Computed values

MoBO3 in #167, temperature: 300, grain: 20 / Boltzmann equation in PET-OMat, on a structure that the potential relaxed and DFT didn't (remark: without scattering by spins) / mean lattice thermal conductivity κL at 300 K (BTE, machine learning potential) 39.95 W/(m·K) / MLIP-BTE lattice thermal conductivity κL in the best-conducting direction at 300 K 40.97 W/(m·K) / lowest directional lattice thermal conductivity at 300 K from the Boltzmann transport equation with a machine-learning interatomic potential 37.91 W/(m·K) / max-to-min anisotropy ratio of the phonon thermal conductivity at 300 K from BTE calculations with a machine-learned force field 1.08 / orientation-averaged phonon thermal conductivity at 300 K excluding phonon-isotope scattering (BTE with MLIP force constants) 43.49 W/(m·K) / lattice contribution to the a-axis thermal conductivity at 300 K (MLFF + BTE) 40.97 W/(m·K)
AuGe2 in #61 / optB86b-vdW / ρ 9.58 g/cm³ / energy relative to the most stable decomposition products 36 meV atom⁻¹ / electronic DOS g(EF) 0.37 per eV per atom
CoMoTe4 in #194 / r2SCAN / 300 K resistivity of 8-nm-wide square nanowires calculated with the r²SCAN functional 165.4 micro-ohm cm
Mg5Cd2Ga in #140, (112) surface plane / r2SCAN / specific surface energy 0.67 J/m^2
zinc tin arsenide in #112, (101) surface plane / r2SCAN+rVV10 / specific surface energy 0.89 J/m^2
BaCu2O4 in Cmmm / r2SCAN+U / compression modulus 67 GPa
MnNi6Cu in #225 / phonons alone in PBEsol, with the spins held in order, at 300 K / electron-phonon resistivity ρe-ph at T = 300 K 7.62 micro-ohm cm / phonon-limited electron mean free path at 300 K 19.4 nm
Hf7TaNi4 in #74 / r2SCAN / formation enthalpy -0.26 eV/atom
CsBiHgS3 in Cmcm / HSEsol / computed band gap 1.94 eV
Cs5TlSc2(BO3)4 in #2, (001) surface plane / r2SCAN / ionisation energy 4.82 eV
Fe3Al7N10 in R3m / r2SCAN / formation enthalpy -1.17 eV/atom
CdZnGe2As4 in #82 / r2SCAN / atomic volume 23.9 Å^3/atom
LiSn2N3 in #36 / evGW0 / computed band gap 2.21 eV
NdOCl in P4/nmm / r2SCAN+rVV10 (remark: 4f moments left out) / total magnetic moment per atom 0.00 μB/atom
BiGeTe3 in #148 / r2SCAN / ρ 6.16 g/cm³ / energy relative to the most stable decomposition products -38 meV atom⁻¹ / atomisation energy per atom 2.80 eV/atom
antiperovskite Ba3SnO / r2SCAN's bands fitted to HSE06's (with spin-orbit coupling) / band gap (+) or band overlap (−) of the band structure used, in HSE06 with SOC 0.04 eV